compound  symmetry  system  method  remark  mean electron mass [electron masses]
LuOBiS$_2$  P4/nmm, no. 129  sheet, 1 ML  r2SCAN+D3(BJ)  -  0.13
ordered In$_{0.2}$Ga$_{0.4}$Al$_{0.4}$As$_{0.2}$P$_{0.8}$  Cm, no. 8  -  WC  doubtful  0.35
ZrSi$_2$GeO$_8$  P2/m, no. 10  -  LDA  -  0.73
ordered KAg$_2$Cl$_2$I$_{0.5}$Br$_{0.5}$  Pm, no. 6  -  AM05  -  0.45
ordered Na$_{0.5}$Li$_{0.5}$CuO$_2$  P$\bar{1}$, no. 2  -  LDA+U  doubtful: it relaxed to a cell whose proportions differ from the given one's by over 8%  1.00
ordered Ba$_{0.5}$Sr$_{0.5}$Zr$_{0.5}$Ti$_{0.5}$O$_3$  Pmm2, no. 25  -  PBEsol  -  0.61
ordered GeSe$_{0.75}$S$_{0.25}$  R3m, no. 160  -  LDA  -  0.43
Al3InGa2Sb6  P1  -  PBE  -  0.03
ordered In$_{0.25}$Ga$_{0.75}$P$_{0.75}$Sb$_{0.25}$  P1, no. 1  -  r2SCAN  -  0.11
Sn$_2$Si$_2$SO$_7$  Cm, no. 8  -  SCAN  -  0.33
Sc2InAl3Mg3O12  Cm  -  LAK  -  0.44
CdMgZn2Te4  Pm  -  rev-vdW-DF2  -  0.10
Cd2MgZnTe4  P-42m  -  RPBE  -  0.10
Bi$_3$SbSeTe$_5$  Cm, no. 8  sheet, 2-layer  r2SCAN+D3(BJ)  -  0.12
ScSbGe$_2$Se$_5$  P3m1, no. 156  -  PBE+rVV10L  doubtful  0.59
ScGaIn$_2$O$_6$  R3, no. 146  -  PBE  -  0.27